Formula  System  Theory  Remark  Result
c-C(CHCH2)CHCHCHCH/Ru(0001)  -  r²SCAN+rVV10//rev-vdW-DF2  the same calculation in rev-vdW-DF2 missed its lab check  formation energy (against CH4(g) and H2(g)) 5.35 eV
SiH3SiH2SiH2 on the mixed cobalt/silicon-terminated CoSi (100) surface  -  RPBE//rev-vdW-DF2  the same calculation in rev-vdW-DF2 missed its lab check; an adsorbate has partly split; some starts fell apart, so it may be short-lived  formation energy (against SiH4(g) and H2(g)) -2.03 eV
an interstitial N2 molecule in amorphous Ga-Zn oxide (Ga:Zn = 1:1)  at a site beside a void where it rests at charge 0 as an N2 molecule, with N bonded to no metal, and N bonded to no metal, Fermi level at the conduction band minimum, against N2 gas  hybrid DFT (HSE06)  a learned potential made the glass; not checked against measurements; without dispersion; one site in one model  formation energy (charge 0) 1.04 eV
Mo(cyclo[CCHCHCHCHCH]) adsorbed on Mo(321)  -  r²SCAN+rVV10//rev-vdW-DF2  the same calculation in rev-vdW-DF2 missed its lab check  formation energy (against Mo(s), CH4(g) and H2(g)) 5.32 eV
cyclo[CH2CH2CHCHCH2CHCHCH] adsorbed on Al/Ir-terminated IrAl(110)  -  optB88-vdW//rev-vdW-DF2  the same calculation in rev-vdW-DF2 missed its lab check  formation energy (against CH4(g) and H2(g)) 7.09 eV
Ta(HN(CH3)2)(N(CH3)2)(NH2) adsorbed on N-terminated ε-TaN(10-11)  -  RPBE//rev-vdW-DF2  the same calculation in rev-vdW-DF2 missed its lab check  formation energy (against Ta(s), CH4(g), NH3(g) and H2(g)) 2.84 eV
c-CCHCHCHCH on NiAl(110) with mixed Al/Ni termination  -  RPBE//rev-vdW-DF2  the same calculation in rev-vdW-DF2 missed its lab check  formation energy (against CH4(g) and H2(g)) 7.61 eV
c-C(CH2CH3)CH2CH2CH2CH2/Rh(211)  -  RPBE//rev-vdW-DF2  the same calculation in rev-vdW-DF2 missed its lab check  formation energy (against CH4(g) and H2(g)) 6.56 eV
Ir(cyclo[CCHCHCHCH])(C2H4)2/Ir(211)  -  optB88-vdW//rev-vdW-DF2  the same calculation in rev-vdW-DF2 missed its lab check  formation energy (against Ir(s), CH4(g) and H2(g)) 6.10 eV
CCCC/CoSi2(111) (Si-terminated)  -  r²SCAN+rVV10//rev-vdW-DF2  the same calculation in rev-vdW-DF2 missed its lab check; the surface itself rearranges  formation energy (against CH4(g) and H2(g)) 8.52 eV
H interstitial near the amorphous SiO2/amorphous InGaZnO4 interface  0.6 Å into the amorphous InGaZnO4 from interface 2, bonded to 1 O at charge +1, bonded to 1 O at charge -1, Fermi level at the VBM of amorphous InGaZnO4, against H2 molecules  DFT (r2SCAN)  one site in one model; its depth differs with its charge; not checked against measurements  formation energy (charge +1) -2.09 eV
MoI* on Si-terminated t-MoSi2(112)  -  r²SCAN+rVV10//rev-vdW-DF2  the same calculation in rev-vdW-DF2 missed its lab check  formation energy (against Mo(s), HI(g) and H2(g)) -1.82 eV
cyclo[C(CH2CH3)(SiI2)CHCHCHCH] adsorbed on Ni/Si-terminated NiSi(010) (axes b < a < c)  -  RPBE//rev-vdW-DF2  the same calculation in rev-vdW-DF2 missed its lab check; some starts fell apart, so it may be short-lived  formation energy (against CH4(g), SiH4(g), HI(g) and H2(g)) 5.94 eV
O_i in low-density a-InGaZnO4 (ρ = 5.24 g/cm³)  at a site where it rests at charge 0 as a peroxide ion, with O bonded to In at 2.14 Å, In at 2.15 Å, and O bonded to Zn at 2.04 Å, In at 2.28 Å, Fermi level at the conduction band minimum, against ½O2  HISS  a learned potential made the glass; not checked against measurements, and a related check on crystals missed; one site in one model  formation energy (charge 0) 0.96 eV
CH3CHCH adsorbed on Si-terminated C49-TiSi2(021) (axes a < c < b)  -  rev-vdW-DF2  this method missed its lab check  formation energy (against CH4(g) and H2(g)) 1.93 eV
near-interface carbon interstitial in SiO2/4H-SiC(1-100)  1.1 Å into the amorphous SiO2 from interface 1, bonded to 1 C + 1 O at charge +2, bonded to 1 O + 2 Si at charge -2, Fermi level at the VBM of 4H-SiC, against graphite  HISS  one site in one model; not checked against measurements  formation energy (charge +1) 2.20 eV; formation energy (charge 0) 4.09 eV
O_i near the SiO2/Si3N4 interface  0.5 Å into the amorphous Si3N4 from interface 1, bonded to 2 Si at charge +1, bonded to 2 Si at charge -2, Fermi level at the VBM of amorphous Si3N4, against O2 molecules  HISS  one site in one model; the defect moves or rebonds away from this site; its depth differs with its charge; not checked against measurements  formation energy (charge -1) 0.96 eV
Cl on O's site in amorphous In-Ga oxide (In:Ga = 1:2)  at an O site originally bonded to Ga at 1.79 Å, Ga at 1.83 Å, Fermi level at the conduction band minimum, against ½Cl2 and ½O2  hybrid DFT (HSE06)  a learned potential made the glass; not checked against measurements; one site in one model  formation energy (charge +1) 2.72 eV; formation energy (charge -1) 3.01 eV